Computed values

DFT (LDA) run on Si8Ge7Sn [Cm], neutral Si vacancy (site 2 of 8), 48-atom cell finished: calculated gap between filled and empty levels = 0.000 eV